Simulation summary

Task: estimate the PBEsol ΔSCF on r2SCAN+rVV10 geometries result for a surface Mo atom (bonded to 2 O and 10 Mo, and to N of the adsorbate; 1.0 Å below the adsorbate-free surface's top heavy atom) beside intact adsorbed SiMe2(NMe2)2 on p(2×1)-O/Mo(110) (0.5 ML, threefold hollow) (surface coverage 0.89 nm⁻²) (remark: its lab check passed, but had no case like this).
Answer: Mo 3d5/2 binding energy (referenced to the Fermi level, calibrated to one measured line) 228.32 eV and Mo 3d5/2 relative binding energy (substrate line set to zero) 0.42 eV